Simulation summary

vdW-DF-cx run on Ca12Al14O33 (space group I-4) finished: formation energy = -3.1 eV per atom [lab value: Ca12Al14O33 (I-43d): formation enthalpy = -19414 kJ/mol (298 K)]
vdW-DF2 run on Pr2Te4O11 (space group C2/c) finished: formation energy = -2.0 eV per atom